DFT results

ωB97X run on Tl4CdHgSi2Te8 in No. 111 (remark: doubtful: it includes the strain energy of another functional's geometry) finished: ΔH_mix relative to Tl2HgSiTe4 (I-42m) and Tl2CdSiTe4 (I-42m) = 0.024 meV atom⁻¹